Calculated properties

According to DFT (r2SCAN), indium phosphide (F-43m, #216) (in tension along [221], other stresses relaxed) has a distance between the In-P neighbours that the load stretches most (at 12.5% tensile strain) of 2.732 Å, a distance between the In-P neighbours that the load stretches most (at 15% tensile strain) of 2.779 Å, a distance between the In-P neighbours that the load stretches most (at 17.5% tensile strain) of 2.832 Å, a distance between the In-P neighbours that the load stretches most (at 20% tensile strain) of 2.901 Å and a distance between the In-P neighbours that the load stretches most (at 22.5% tensile strain) of 2.993 Å.
At the DFT (r2SCAN) level, sodium interstitial close to the SiO2/Si3N4 interface (2.9 Å into the amorphous SiO2 from interface 2, bonded to 6 O at charge +1, Fermi level at the VBM of amorphous Si3N4, against bcc Na) (remark: one site in one model; not checked against measurements) shows a formation energy (charge +1) of -3.09 eV.